First-principles data

Task: estimate the r2SCAN result for an O atom (bonded to 1 In and 3 Zn; 2.73 Å from the defect) at an O vacancy holding two H (charge +2; as one H on metal and a hydroxyl; the missing O was bonded to 1 In and 3 Zn; nearest metals Zn at 1.7 Å, In at 1.9 Å, Zn at 2.2 Å, Zn at 2.7 Å and In at 3.3 Å) in amorphous indium-zinc oxide (1:2 In:Zn) (remark: not checked against measurements; a learned potential made the glass; without the cell's charged background, about 0.2 eV higher per unit of positive charge; with the core hole its sign may differ).
Answer: initial-state O 1s binding-energy shift (relative to its element's mean in the defect-free film) 0.34 eV and initial-state O 1s binding-energy shift (relative to the same atom without the defect) 0.39 eV

Q: What does r2SCAN give for an O atom (bonded to 1 Ga and 3 Zn; 3.20 Å from the defect) at interstitial H (charge -1; as a hydroxyl; nearest metals Zn at 2.5 Å, Zn at 2.6 Å, Zn at 2.7 Å, Zn at 2.8 Å and Zn at 2.9 Å) in amorphous gallium-zinc oxide (1:5 Ga:Zn) (remark: not checked against measurements; a learned potential made the glass; metals trap two of the electrons, and in HSE06 such forms are almost never as stable as charge +1; includes a lasting rearrangement of the glass; without the cell's charged background, about 0.2 eV higher per unit of positive charge; with the core hole its sign may differ)?
A: The initial-state O 1s binding-energy shift (relative to its element's mean in the defect-free film) is 0.82 eV and the initial-state O 1s binding-energy shift (relative to the same atom without the defect) is 0.70 eV.

Q: What does r2SCAN give for an O atom (neighbours Zn at 2.03 Å (which has 4 O), Zn at 2.14 Å (4 O), In at 2.16 Å (5 O), In at 2.18 Å (6 O); 2.6 Å from the defect) at an O vacancy holding one H (charge -1; as H on metal; the missing O was bonded to 3 In and 1 Zn; nearest metals In at 2.1 Å, In at 2.1 Å, In at 2.4 Å, Zn at 2.4 Å and Zn at 3.0 Å) in InGaZnO<sub>4</sub> with an amorphous structure (remark: not checked against measurements; a learned potential made the glass; it may ionize in a larger cell; metals trap two of the electrons, and in HSE06 such forms are almost never as stable as charge +1; without the cell's charged background, about 0.2 eV higher per unit of positive charge; with the core hole its sign may differ)?
A: The initial-state O 1s binding-energy shift (relative to its element's mean in the defect-free film) is -0.48 eV and the initial-state O 1s binding-energy shift (relative to the same atom without the defect) is -0.40 eV.

Task: estimate the r2SCAN result for an O atom (bonded to 3 In and 1 Zn; 3.34 Å from the defect) at an O vacancy holding one H (charge -1; as H on metal; the missing O was bonded to 4 In; nearest metals In at 1.9 Å, In at 2.1 Å, In at 2.4 Å, In at 2.9 Å and Ga at 3.5 Å) in amorphous In-Ga-Zn oxide (In:Ga:Zn = 3:2:1) (remark: not checked against measurements; a learned potential made the glass; it may ionize in a larger cell; metals trap two of the electrons, and in HSE06 such forms are almost never as stable as charge +1; without the cell's charged background, about 0.2 eV higher per unit of positive charge; with the core hole its sign may differ).
Answer: initial-state O 1s binding-energy shift (relative to its element's mean in the defect-free film) 0.21 eV and initial-state O 1s binding-energy shift (relative to the same atom without the defect) -0.05 eV

Task: estimate the r2SCAN result for an O atom (bonded to 3 Ga; 2.70 Å from the defect) at an O vacancy holding one H (charge +1; as H on metal; the missing O was bonded to 1 In and 3 Ga; nearest metals Ga at 1.9 Å, Ga at 1.9 Å, Ga at 2.4 Å, In at 2.7 Å and Ga at 3.2 Å) in amorphous indium-gallium oxide (1:2 In:Ga) (remark: not checked against measurements; a learned potential made the glass; without the cell's charged background, about 0.2 eV higher per unit of positive charge; with the core hole its sign may differ).
Answer: initial-state O 1s binding-energy shift (relative to its element's mean in the defect-free film) 0.52 eV and initial-state O 1s binding-energy shift (relative to the same atom without the defect) 0.12 eV

Q: What does r2SCAN give for an O atom (bonded to 2 Ga and 1 Zn; 2.01 Å from the defect) at interstitial H (charge +1; as a hydroxyl; nearest metals Zn at 2.3 Å, Ga at 2.6 Å, In at 2.6 Å, In at 2.7 Å and Ga at 2.9 Å) in amorphous In-Ga-Zn-O (In:Ga:Zn = 2:3:1) (remark: not checked against measurements; a learned potential made the glass; without the cell's charged background, about 0.2 eV higher per unit of positive charge; with the core hole its sign may differ)?
A: The initial-state O 1s binding-energy shift (relative to its element's mean in the defect-free film) is 0.32 eV and the initial-state O 1s binding-energy shift (relative to the same atom without the defect) is 0.13 eV.

Q: What does r2SCAN give for an O atom (bonded to 2 Ga and 1 Zn; 2.41 Å from the defect) at interstitial H (charge +1; as a hydroxyl; nearest metals Ga at 2.3 Å, Ga at 2.5 Å, Ga at 2.5 Å, Ga at 2.7 Å and Zn at 2.8 Å) in amorphous gallium-zinc oxide (2:1 Ga:Zn) (remark: not checked against measurements; a learned potential made the glass; includes a lasting rearrangement of the glass; without the cell's charged background, about 0.2 eV higher per unit of positive charge; with the core hole its sign may differ)?
A: The initial-state O 1s binding-energy shift (relative to its element's mean in the defect-free film) is 0.22 eV and the initial-state O 1s binding-energy shift (relative to the same atom without the defect) is 0.55 eV.

Q: What does r2SCAN give for an O atom (bonded to 2 In and 2 Zn; 3.08 Å from the defect) at an O vacancy holding one H (charge -1; as H on metal; the missing O was bonded to 2 In and 1 Ga; nearest metals In at 1.9 Å, Ga at 1.9 Å, In at 2.4 Å, Zn at 2.6 Å and Zn at 3.3 Å) in amorphous In-Ga-Zn-O (In:Ga:Zn = 2:1:3) (remark: not checked against measurements; a learned potential made the glass; it may ionize in a larger cell; metals trap two of the electrons, and in HSE06 such forms are almost never as stable as charge +1; without the cell's charged background, about 0.2 eV higher per unit of positive charge; with the core hole its sign may differ)?
A: The initial-state O 1s binding-energy shift (relative to its element's mean in the defect-free film) is -0.16 eV and the initial-state O 1s binding-energy shift (relative to the same atom without the defect) is -0.01 eV.

Task: estimate the r2SCAN result for an O atom (neighbours Ga at 1.81 Å (which has 4 O), Ga at 1.89 Å (5 O), Ga at 1.96 Å (5 O); 2.74 Å from the defect) at an O vacancy holding one H (charge +1; as H on metal; the missing O was bonded to 3 Ga; nearest metals Ga at 1.9 Å, Ga at 2.0 Å, Ga at 2.1 Å, Ga at 3.0 Å and Ga at 3.5 Å) in amorphous Ga-Zn oxide (Ga:Zn = 5:1) (remark: not checked against measurements; a learned potential made the glass; without the cell's charged background, about 0.2 eV higher per unit of positive charge; with the core hole its sign may differ).
Answer: initial-state O 1s binding-energy shift (relative to its element's mean in the defect-free film) -0.35 eV and initial-state O 1s binding-energy shift (relative to the same atom without the defect) -0.78 eV

Task: estimate the r2SCAN result for an O atom (bonded to 1 In and 2 Ga; 3.70 Å from the defect) at an O vacancy holding two H (charge 0; as two H on metals; the missing O was bonded to 1 In and 2 Ga; nearest metals Ga at 2.0 Å, In at 2.0 Å, Ga at 2.4 Å, Ga at 3.0 Å and Ga at 3.2 Å) in amorphous indium-gallium oxide (1:5 In:Ga) (remark: not checked against measurements; a learned potential made the glass; with the core hole its sign may differ).
Answer: initial-state O 1s binding-energy shift (relative to its element's mean in the defect-free film) -0.86 eV and initial-state O 1s binding-energy shift (relative to the same atom without the defect) -0.45 eV

Q: What does r2SCAN give for an O atom (bonded to 2 In, 1 Ga and 1 Zn; 3.52 Å from the defect) at an O vacancy (charge +2; the missing O was bonded to 3 Ga; nearest metals Ga at 2.4 Å, Ga at 2.8 Å, Ga at 2.9 Å, Ga at 3.2 Å and Ga at 3.3 Å) in amorphous In-Ga-Zn oxide (In:Ga:Zn = 1:4:1) (remark: not checked against measurements; a learned potential made the glass; includes a lasting rearrangement of the glass; without the cell's charged background, about 0.2 eV higher per unit of positive charge; with the core hole its sign may differ)?
A: The initial-state O 1s binding-energy shift (relative to its element's mean in the defect-free film) is 0.43 eV and the initial-state O 1s binding-energy shift (relative to the same atom without the defect) is 0.14 eV.

Q: What does r2SCAN give for an O atom (of a hydroxyl; neighbours In at 2.18 Å (which has 6 O), Ga at 2.24 Å (6 O), In at 2.25 Å (6 O); H at 0.979 Å; 0.98 Å from the defect) at interstitial H (charge +1; as a hydroxyl; nearest metals Ga at 2.6 Å, In at 2.7 Å, In at 2.8 Å, In at 2.8 Å and Ga at 3.1 Å) in amorphous In-Ga oxide (In:Ga = 2:1) (remark: not checked against measurements; a learned potential made the glass; without the cell's charged background, about 0.2 eV higher per unit of positive charge; with the core hole its sign may differ)?
A: The initial-state O 1s binding-energy shift (relative to its element's mean in the defect-free film) is 1.06 eV and the initial-state O 1s binding-energy shift (relative to the same atom without the defect) is 1.60 eV.